First-principles data

According to PET-MAD-S 1.6 (machine-learned potential), bcc tin in Im-3m, cubic has an energy relative to the β-Sn phase of 105.7 meV/atom.